Q: What does LDA give for the potassium aluminum sulfide KAlS3 in Cmc21?
A: The volume is 22 Å³/atom.

Q: What does PBEsol give for the calcium yttrium selenide CaYSe2 in P4/mmm?
A: The elastic Debye temperature is 337.0 K.

Q: What does r2SCAN-L give for intermetallic Hf2RhAg3 in P4mm?
A: The density of states within about 0.2 eV of the Fermi level is 0.603 states/eV per atom.

Q: What does LDA give for intermetallic Pd3Zn in Pm-3m?
A: The volume is 14 Å³/atom.